DFT results

With r2SCAN+rVV10, we obtain for monoclinic (P21/c) ZrO2 with Ge on 6.25% of the cation sites (stress-free, one quasi-random Zr30Ge2O64 cell) a beta angle of the monoclinic unit cell of 98.7 deg and a cell volume normalised by the number of cation sites of 34.91 Å³. With r2SCAN+rVV10, we obtain for the P21/c monoclinic phase of Hf₀.₅Zr₀.₅O₂ with Ca dopants at 3.12% of cation sites and charge-neutralizing O vacancies at 1.56% of sites (on a (001) polar-phase template at -3% epitaxial strain, in its own energetically favored orientation, one Zr₁₆Hf₁₅CaO₆₃ quasirandom configuration) a beta angle of the monoclinic unit cell of 97.6 deg, a cell volume normalised by the number of cation sites of 33.41 Å³ and a half the trace of the in-plane stress tensor (tensile positive) of -14.3 GPa. With r2SCAN+rVV10, we obtain for Si:ZrO₂, monoclinic P21/c, with Si on 3.12% of cation sites and uncompensated V_O on 3.12% of O sites (σ = 0, single SQS configuration, Zr₃₁SiO₆₂) a beta angle of the monoclinic unit cell of 99.2 deg and a cell volume normalised by the number of cation sites of 34.95 Å³. With r2SCAN+rVV10, we obtain for the P21/c monoclinic phase of HfO₂ with Dy dopants at 6.25% of cation sites and charge-neutralizing O vacancies at 1.56% of sites (σ = 0, single SQS configuration, Hf₃₀Dy₂O₆₃) a beta angle of the monoclinic unit cell of 99.3 deg and a cell volume normalised by the number of cation sites of 34.78 Å³. Calculations on monoclinic (P21/c) Hf0.5Zr0.5O2 with Ce on 12.5% of the cation sites (stress-free, one quasi-random Hf14Zr14Ce4O64 cell) with r2SCAN+rVV10 yield a beta angle of the monoclinic unit cell of 99.0 deg and a cell volume normalised by the number of cation sites of 35.71 Å³. Calculations on Sc-doped monoclinic HfO₂ (P21/c) with 6.25% of cation sites doped, charge-compensating O vacancies on 1.56% of O sites and uncompensated O vacancies on a further 1.56% (σ = 0, single SQS configuration, Hf₃₀Sc₂O₆₂) with r2SCAN+rVV10 yield a beta angle of the monoclinic unit cell of 99.2 deg and a cell volume normalised by the number of cation sites of 34.18 Å³. With r2SCAN+rVV10, we obtain for Sc-doped monoclinic Hf₀.₅Zr₀.₅O₂ (P21/c) with 6.25% of cation sites doped, charge-compensating O vacancies on 1.56% of O sites and uncompensated O vacancies on a further 1.56% (σ = 0, single SQS configuration, Hf₁₅Zr₁₅Sc₂O₆₂) a beta angle of the monoclinic unit cell of 99.3 deg and a cell volume normalised by the number of cation sites of 34.59 Å³. With r2SCAN+rVV10, we obtain for ZrO₂ with the monoclinic P21/c structure and dual cation substitution by Y (3.12%) and Ta (3.12%) (σ = 0, single SQS configuration, Zr₃₀YTaO₆₄) a beta angle of the monoclinic unit cell of 99.1 deg and a cell volume normalised by the number of cation sites of 35.06 Å³. With r2SCAN+rVV10, we obtain for monoclinic (P21/c) HfO2 with Nb on 12.5% of the cation sites and N on 6.25% of the anion sites (stress-free, one quasi-random Hf28Nb4O60N4 cell) a beta angle of the monoclinic unit cell of 99.4 deg and a cell volume normalised by the number of cation sites of 34.02 Å³. With r2SCAN+rVV10, we obtain for monoclinic (P21/c) Hf0.5Zr0.5O2 with Cr on 12.5% of the cation sites and compensating vacancies on 3.12% of the O sites (stress-free, one quasi-random Hf14Zr14Cr4O62 cell) a beta angle of the monoclinic unit cell of 98.6 deg, a cell volume normalised by the number of cation sites of 33.87 Å³ and a net spin moment per supercell from a spin-parallel start of 12 μB. With r2SCAN+rVV10, we obtain for the P21/c monoclinic phase of ZrO₂ with Ce dopants occupying 6.25% of cation sites (on a (001) polar-phase template at -3% epitaxial strain, in its own energetically favored orientation, one Zr₃₀Ce₂O₆₄ quasirandom configuration) (remark: the monoclinic phase is strongly distorted) a beta angle of the monoclinic unit cell of 98.3 deg, a cell volume normalised by the number of cation sites of 34.35 Å³ and a half the trace of the in-plane stress tensor (tensile positive) of -11.8 GPa. Calculations on monoclinic (P21/c) HfO2 with Sn on 6.25% of the cation sites (clamped to the polar phase's (001) plane at +2% biaxial strain, in its own lowest orientation, one quasi-random Hf30Sn2O64 cell) with r2SCAN+rVV10 yield a beta angle of the monoclinic unit cell of 99.3 deg, a cell volume normalised by the number of cation sites of 34.45 Å³ and a half the trace of the in-plane stress tensor (tensile positive) of -0.1 GPa. Calculations on the P21/c monoclinic phase of HfO₂ with Pr dopants at 6.25% of cation sites and charge-neutralizing O vacancies at 1.56% of sites (σ = 0, single SQS configuration, Hf₃₀Pr₂O₆₃) with r2SCAN+rVV10 yield a beta angle of the monoclinic unit cell of 98.8 deg and a cell volume normalised by the number of cation sites of 34.75 Å³. Calculations on m-Hf₀.₅Zr₀.₅O₂ (space group P21/c) with substitutional Y at 6.25% and Ce at 3.12% of cation sites plus charge-compensating vacancies at 1.56% of O sites (σ = 0, single SQS configuration, Zr₁₅Hf₁₄Y₂CeO₆₃) with r2SCAN+rVV10 yield a beta angle of the monoclinic unit cell of 99.2 deg and a cell volume normalised by the number of cation sites of 35.35 Å³. Calculations on Hf₀.₅Zr₀.₅O₂ with the monoclinic P21/c structure and dual cation substitution by Al (3.12%) and Ta (3.12%) (σ = 0, single SQS configuration, Hf₁₅Zr₁₅AlTaO₆₄) with r2SCAN+rVV10 yield a beta angle of the monoclinic unit cell of 99.0 deg and a cell volume normalised by the number of cation sites of 34.39 Å³. With r2SCAN+rVV10, we obtain for the P21/c monoclinic phase of Hf₀.₂₅Zr₀.₇₅O₂ with Y dopants at 12.5% of cation sites and charge-neutralizing O vacancies at 3.12% of sites (σ = 0, single SQS configuration, Zr₂₁Hf₇Y₄O₆₂) a beta angle of the monoclinic unit cell of 98.9 deg and a cell volume normalised by the number of cation sites of 35.50 Å³. Calculations on the P21/c monoclinic phase of HfO₂ with Te dopants occupying 3.12% of cation sites (σ = 0, single SQS configuration, Hf₃₁TeO₆₄) with r2SCAN+rVV10 yield a beta angle of the monoclinic unit cell of 99.2 deg and a cell volume normalised by the number of cation sites of 34.48 Å³. Calculations on the P21/c monoclinic phase of ZrO₂ with Si dopants occupying 6.25% of cation sites (σ = 0, single SQS configuration, Zr₃₀Si₂O₆₄) with r2SCAN+rVV10 yield a beta angle of the monoclinic unit cell of 100.1 deg and a cell volume normalised by the number of cation sites of 35.10 Å³. With r2SCAN+rVV10, we obtain for P21/c Hf₀.₇₅Zr₀.₂₅O₂ (σ = 0, single SQS configuration, Hf₂₄Zr₈O₆₄) a beta angle of the monoclinic unit cell of 99.2 deg and a cell volume normalised by the number of cation sites of 34.44 Å³. With r2SCAN+rVV10, we obtain for the P21/c monoclinic phase of Hf₀.₅Zr₀.₅O₂ with Bi dopants at 12.5% of cation sites and charge-neutralizing O vacancies at 3.12% of sites (σ = 0, single SQS configuration, Hf₁₄Zr₁₄Bi₄O₆₂) a beta angle of the monoclinic unit cell of 98.8 deg and a cell volume normalised by the number of cation sites of 36.04 Å³. With r2SCAN+rVV10, we obtain for the P21/c monoclinic phase of Hf₀.₅Zr₀.₅O₂ with Ba dopants at 9.38% of cation sites and charge-neutralizing O vacancies at 4.69% of sites (σ = 0, single SQS configuration, Zr₁₅Hf₁₄Ba₃O₆₁) a beta angle of the monoclinic unit cell of 98.2 deg and a cell volume normalised by the number of cation sites of 35.69 Å³. With r2SCAN+rVV10, we obtain for Hf₀.₅Zr₀.₅O₂ with the monoclinic P21/c structure and dual cation substitution by Al (9.38%) and P (9.38%) (σ = 0, single SQS configuration, Hf₁₃Zr₁₃Al₃P₃O₆₄) a beta angle of the monoclinic unit cell of 98.6 deg and a cell volume normalised by the number of cation sites of 34.22 Å³. With r2SCAN+rVV10, we obtain for monoclinic (P21/c) ZrO2 with Al on 12.5% of the cation sites and compensating vacancies on 3.12% of the O sites, with the dopants filling adjacent cation planes in turn, normal to the polar phase's b axis (stress-free, Zr28Al4O62 cell) (remark: the monoclinic phase is strongly distorted) a beta angle of the monoclinic unit cell of 99.3 deg and a cell volume normalised by the number of cation sites of 34.53 Å³. Calculations on oxygen-deficient m-ZrO₂, S.G. P21/c, 1.56% of the oxygen sublattice vacant without charge compensation (clamping: polar-phase (001) plane at +2% biaxial strain, orientation: lowest in energy for this phase, cell: Zr₃₂O₆₃) with r2SCAN+rVV10 yield a beta angle of the monoclinic unit cell of 99.6 deg, a cell volume normalised by the number of cation sites of 35.27 Å³ and a half the trace of the in-plane stress tensor (tensile positive) of 0.1 GPa. Calculations on monoclinic (P21/c) HfO2 with Y on 12.5% of the cation sites and F on 6.25% of the anion sites (stress-free, one quasi-random Hf28Y4O60F4 cell) with r2SCAN+rVV10 yield a beta angle of the monoclinic unit cell of 99.3 deg and a cell volume normalised by the number of cation sites of 35.16 Å³. Calculations on Sn:ZrO₂, monoclinic P21/c, with Sn on 3.12% of cation sites and uncompensated V_O on 1.56% of O sites (σ = 0, single SQS configuration, Zr₃₁SnO₆₃) with r2SCAN+rVV10 yield a beta angle of the monoclinic unit cell of 98.8 deg and a cell volume normalised by the number of cation sites of 34.95 Å³. With r2SCAN+rVV10, we obtain for ZrO₂ with the monoclinic P21/c structure and dual cation substitution by Ga (6.25%) and Ta (6.25%) (σ = 0, single SQS configuration, Zr₂₈Ga₂Ta₂O₆₄) a beta angle of the monoclinic unit cell of 98.9 deg and a cell volume normalised by the number of cation sites of 34.68 Å³. With r2SCAN+rVV10, we obtain for monoclinic HfO₂ of space group P21/c doped with Al at a 3.12% cation-site fraction and F at a 1.56% anion-site fraction (σ = 0, single SQS configuration, Hf₃₁AlO₆₃F) a beta angle of the monoclinic unit cell of 99.2 deg and a cell volume normalised by the number of cation sites of 34.19 Å³. With r2SCAN+rVV10, we obtain for monoclinic HfO₂ (space group P21/c) with zirconium at a cation fraction of 50% filling one adjacent cation plane after another, the planes being normal to the polar phase's a axis (Hf₁₆Zr₁₆O₆₄ supercell, zero stress) a beta angle of the monoclinic unit cell of 99.2 deg and a cell volume normalised by the number of cation sites of 34.63 Å³. Calculations on Ca-doped monoclinic Hf₀.₅Zr₀.₅O₂ (P21/c) with 3.12% of cation sites doped, charge-compensating O vacancies on 1.56% of O sites and uncompensated O vacancies on a further 1.56% (σ = 0, single SQS configuration, Zr₁₆Hf₁₅CaO₆₂) with r2SCAN+rVV10 yield a beta angle of the monoclinic unit cell of 99.1 deg and a cell volume normalised by the number of cation sites of 34.78 Å³. Calculations on monoclinic (P21/c) ZrO2 with Si on 6.25% of the cation sites (clamped to the polar phase's (001) plane at +3% biaxial strain, in its own lowest orientation, one quasi-random Zr30Si2O64 cell) with r2SCAN+rVV10 yield a beta angle of the monoclinic unit cell of 100.2 deg, a cell volume normalised by the number of cation sites of 35.78 Å³ and a half the trace of the in-plane stress tensor (tensile positive) of 5.4 GPa. Calculations on P21/c ZrO₂ (in-plane lattice fixed to the polar phase's (001) plane at -2% biaxial strain, most stable orientation of this phase) with r2SCAN+rVV10 yield a beta angle of the monoclinic unit cell of 97.8 deg, a cell volume normalised by the number of cation sites of 34.00 Å³ and a half the trace of the in-plane stress tensor (tensile positive) of -9.6 GPa.